First-principles data

| compound | functional | remark | result | observed |
|---|---|---|---|---|
| Pd(111) bonded to Mo2B(101) (CuAl2 type) | r²SCAN+rVV10 | - | W_sep 4.52 J m-2; Wad (capped at 2γ_metal) 3.78 J m-2; angle of contact 0 °; metal–substrate distance 1.92 Å | - |
| RuAl(110) bonded to LaScO3(100) (orthorhombic perovskite type) | r²SCAN+rVV10 | this method failed a lab check: a work of adhesion's change between two substrates | W_sep 1.44 J m-2; Wad (capped at 2γ_metal) 1.44 J m-2; angle of contact 118 ° | - |
| Im-3m Mo(100) on Pca21 PtGeSe(010) | r²SCAN+rVV10 | this method failed a lab check: work of separation | W_sep 2.88 J m-2 | - |
| R-3 CrCl3(0001) on Pnnm OsAs2(010) | r²SCAN+rVV10 | - | W_sep 0.26 J m-2; shortest interatomic distance across the interface 3.50 Å; interface dipole 0.27 eV | - |
| Lu2Ti2O7(100) [Fd-3m] covered by NdSb(100) [Fm-3m] | r²SCAN+rVV10 | this method failed a lab check: work of separation | W_sep 0.81 J m-2 | - |
| InNbO4(010) [P2/c] covered by TaSi2(10-11) [P6_422] | r²SCAN+rVV10 | this method failed a lab check: work of separation | W_sep 1.71 J m-2 | - |
| P4/mmm MnAl(001) on Pnma CuSbS2(001) | r²SCAN+rVV10 | this method failed a lab check: work of separation | W_sep 2.28 J m-2 | - |
| R-3m RbNdSe2(10-11) on I-42d AgAlSe2(110) | r²SCAN+rVV10 | - | W_sep 0.55 J m-2; shortest interatomic distance across the interface 2.38 Å; interface dipole -1.69 eV | - |
| Ba2OTe(001) [P4/nmm] covered by Ca4Bi2O(001) [I4/mmm] | r²SCAN+rVV10 | - | W_sep 0.41 J m-2; shortest interatomic distance across the interface 3.25 Å; interface dipole 0.86 eV | - |
| Au(001) bonded to HfO2(001) (baddeleyite structure) | r²SCAN+rVV10 | this method failed a lab check: a work of adhesion's change between two substrates | W_sep 0.82 J m-2; Wad (capped at 2γ_metal) 0.82 J m-2; angle of contact 114 ° | - |
| I4/mcm Pt3Ge(112) on P63/mmc MnAs(10-10) | r²SCAN+rVV10 | - | W_sep 2.42 J m-2; shortest interatomic distance across the interface 2.40 Å; work function difference (Pt3Ge minus MnAs) 0.26 eV | - |
| Cu(111) bonded to C(110) (diamond structure) | r²SCAN+rVV10 | this method failed its lab check | W_sep 3.27 J m-2; Wad (capped at 2γ_metal) 3.27 J m-2; angle of contact 40 ° | Cu on C (diamond): work of adhesion = 0.23 J/m² (liquid metal, contact angle) |
| Fm-3m ScSb(100) on Fd-3m MgSc2S4(110) | r²SCAN+rVV10 | this method failed a lab check: work of separation | W_sep 0.69 J m-2 | - |
| P-3m1 NiTe2(0001) on R-3m MgAl2Se4(0001) | r²SCAN+rVV10 | this method failed a lab check: work of separation | W_sep 0.27 J m-2 | - |
| CdSnAs2(110) [I-42d] covered by CuI(110) [F-43m] | r²SCAN+rVV10 | - | W_sep 0.84 J m-2; shortest interatomic distance across the interface 2.31 Å; interface dipole -0.01 eV | - |
| OsP2(101) [Pnnm] covered by VN(100) [Fm-3m] | r²SCAN+rVV10 | this method failed a lab check: work of separation | W_sep 1.81 J m-2 | - |